Calculated properties

crystal & space group & theory & result \\
\hline
ScSBr & Pmmn & r2SCAN+rVV10 & exfoliation energy 13.7 meV/Å²; exfoliation energy 44 meV/atom; layer ionisation energy 7.01 eV; layer electron affinity 4.51 eV \\
monoclinic Ta4Ni3S16 & C2/m & r2SCAN+rVV10 & exfoliation energy 20.5 meV/Å²; exfoliation energy 64 meV/atom; layer work function 5.68 eV; layer thickness between outermost nuclei 3.46 Å; layer spacing in the crystal 5.95 Å \\
rhombohedral Nb2CSb2 & R-3m & r2SCAN+rVV10 & exfoliation energy 23.4 meV/Å²; exfoliation energy 43 meV/atom; exfoliation energy from a better stacking 28.2 meV/Å²; layer states at Fermi level 0.42 per eV per atom; layer work function 4.76 eV \\
triclinic AgBr2Cl5 & P1 & r2SCAN+rVV10 & exfoliation energy 16.7 meV/Å²; exfoliation energy 81 meV/atom; layer step in vacuum level 0.47 eV; layer thickness between outermost nuclei 5.12 Å \\
YFe & R-3m & r2SCAN+rVV10 & exfoliation energy 82.8 meV/Å²; exfoliation energy 287 meV/atom; layer states at Fermi level 0.78 per eV per atom; layer work function 3.24 eV; layer net moment 1.84 μB per formula unit \\
monoclinic TiV2Se6 & C2/m & r2SCAN+rVV10 & exfoliation energy 20.6 meV/Å²; exfoliation energy 70 meV/atom; exfoliation energy from a better stacking 22.4 meV/Å²; layer states at Fermi level 0.26 per eV per atom; layer work function 5.52 eV \\
C3H4KN7O & P21 & r2SCAN+rVV10 & exfoliation energy 49.3 meV/Å²; exfoliation energy 69 meV/atom; exfoliation energy without relaxing the layer 65.9 meV/Å²; layer ionisation energy 6.27 eV; layer electron affinity 1.97 eV \\
TaRhTe2 & P21/c & r2SCAN+rVV10 & exfoliation energy 23.7 meV/Å²; exfoliation energy 76 meV/atom; layer ionisation energy 4.85 eV \\
tetragonal CoRuSe2 & P-4m2 & r2SCAN+rVV10 & exfoliation energy 27.0 meV/Å²; exfoliation energy 96 meV/atom; layer states at Fermi level 0.36 per eV per atom; layer work function 4.05 eV; layer thickness between outermost nuclei 2.84 Å \\
trigonal NiNF & P-3m1 & r2SCAN+rVV10 & exfoliation energy 22.3 meV/Å²; exfoliation energy 29 meV/atom; layer ionisation energy 7.95 eV; layer electron affinity 7.45 eV \\
monoclinic KSn(C2O4)F & P21/c & r2SCAN+rVV10 & exfoliation energy 19.5 meV/Å²; exfoliation energy 39 meV/atom; layer ionisation energy 5.89 eV; layer electron affinity 2.60 eV \\
tetragonal TiSiTe & P4/nmm & r2SCAN+rVV10 & exfoliation energy 28.7 meV/Å²; exfoliation energy 60 meV/atom; layer states at Fermi level 0.31 per eV per atom; layer work function 4.95 eV; layer thickness between outermost nuclei 6.64 Å \\
orthorhombic SnS & Cmcm & r2SCAN+rVV10 & exfoliation energy 12.7 meV/Å²; exfoliation energy 67 meV/atom; exfoliation energy from a better stacking 24.0 meV/Å² \\
monoclinic C20H12CuN2O4 & C2/c & r2SCAN+rVV10 & exfoliation energy 14.8 meV/Å²; exfoliation energy 29 meV/atom; layer ionisation energy 5.00 eV; layer electron affinity 3.34 eV \\
triclinic VP2S6 & P1 & r2SCAN+rVV10 & exfoliation energy 17.0 meV/Å²; exfoliation energy 57 meV/atom; exfoliation energy from a better stacking 17.2 meV/Å²; layer ionisation energy 6.47 eV \\
Hg(NH2)Cl & Pmma & r2SCAN+rVV10 & exfoliation energy 35.9 meV/Å²; exfoliation energy 106 meV/atom; layer ionisation energy 5.85 eV; layer electron affinity 3.03 eV \\